Calculated properties

crystal  space group  system  functional  average nearest-neighbor distance [Å]  distance between the top and bottom atomic planes of the slab [Å]  shortest interatomic contact [Å]
MgCd4Se2Te3  I-4m2  (100) surface, 6.7 Å film  DFT-PBEsol  2.673  5.029  2.540
GeSnO4  Cmmm  (010) surface, 10.0 Å film  DFT-PBE  1.957  9.130  1.871